With r²SCAN, we obtain for trigonal CaLa2Se3 in P-3m1 a calculated energy band gap of 0.0 eV.
With HSE06, we obtain for K4NiSb2S8 in P-1 (on the lattice of K4NiP2S8) (remark: without LO-TO splitting) a highest-frequency Γ mode without LO–TO splitting of 424 cm-1.
Calculations on Y2ScIn3Se6 in C2/m with LDA (remark: doubtful) yield a CBM effective mass of 0.77 m0.
Calculations on rhombohedral NaLi2AsBr6 in R-3 with LDA yield an atomic volume of 25 A^3/atom.
Calculations on orthorhombic MgOsO4 in Pnc2 with TM yield an electronic DOS in a window of about ±0.4 eV centered on the Fermi energy of 0.568 states/eV per atom.
Calculations on orthorhombic ZrGeO4 in Cmmm (2 GPa) with LDA yield a calculated energy band gap of 1.5 eV.
With M06-2X, we obtain for KH in R3m a calculated energy band gap of 6.1 eV.
Calculations on BeZnSe2 in P-4m2 (+1% uniaxial strain along [001]) with PBEsol on HSE06 bands + SOC yield an isotropic average of the electron mobility at T = 300 K of 409.4 cm²/(V s), an electron mobility μe in the loading direction at T = 300 K of 340.5 cm²/(V s), a mean transverse electron mobility (⊥ to the loading axis, 300 K) of 443.8 cm²/(V s), a one-third of the trace of the hole mobility tensor at 300 K of 128.3 cm²/(V s), a hole mobility parallel to the applied stress at 300 K of 105.3 cm²/(V s) and a μp (⊥ stress, avg., 300 K) of 139.9 cm²/(V s).
Calculations on tetragonal MgTl2SiSe4 in I-42m (using the MgTl2SiTe4 cell parameters) with GLLB-SC yield a calculated minimum vertical band gap of 2.337 eV.
Calculations on tetragonal InGaAl2Sb4 in I-4 with PBEsol yield a CBM effective mass of 0.04 m0.
With r²SCAN, we obtain for tetragonal Ba2ZrTiN4 in P4mm an atomic volume of 17 A^3/atom.
With SevenNet-0+D3(BJ) (machine-learned potential), we obtain for trigonal Rb2La2SSe3 in P3m1 (remark: without LO-TO splitting) a highest-frequency Γ mode without LO–TO splitting of 222 cm-1.